## AlSnTe3 (#162), +2% (0001) biaxial strain
rVV10 results
average volume per atom: 34 Å3/atom

## Li2TlSbO4 (I-42m)
DFT (r2SCAN) results
ε(0): 12

## AgCuAl4 (#156)
PET-OMAD-S (machine-learned potential) results
remark: without LO-TO splitting
highest Γ-point phonon frequency: 312 1/cm

## GaAlAsSb (R3m)
DFT (r2SCAN) results
ΔH_f: -0.4 eV atom⁻¹

## Rb4Pd2AsP3 (#6)
DFT (r2SCAN) results
largest normal-mode wavenumber at the simulation cell's Brillouin-zone center: 487.2 1/cm
ΔH_mix relative to Rb2PdP2 (Cmcm) and Rb2PdAs2 (Cmcm): 2.759 meV/atom

## Sr2InO3F (#129)
DFT (r2SCAN) results
remark: without LO-TO splitting
highest Γ-point phonon frequency: 657 1/cm

## Zn3Se2Te (#21)
DFT (PBEsol) results
remark: doubtful
average electronic part of the relative permittivity: 8.126
lattice thermal conductivity at 300 K, averaged over x, y and z: 10.75 W/(m·K)
Tr(κ_L)/3 at 300 K with zero isotopic mass variance: 11.11 W/(m·K)
n_avg (long-wavelength limit, mean over directions): 2.850

## Ti2MoPt (#225)
hybrid DFT (HSE06) results
average volume per atom: 15 Å3/atom